First-principles data

H-free a-SiO_xC_y with 9 at.% C (cell composition Si42C10O64), one H2 molecule, at one cell's lowest site, centred 2.94 Å from the nearest atom of the undisturbed glass, closest contact H to O 2.59 Å
functional: PBE0-D3(BJ) on r2SCAN+rVV10 geometries
remark: not checked against measurements; the glass is a bond-switching model
solution energy (from the free gas, negative if bound): -0.15 eV